- Ca1 La1 Pd4 Si4 in P4/mmm: r2SCAN meta-GGA net magnetization 0.00 Bohr magnetons per atom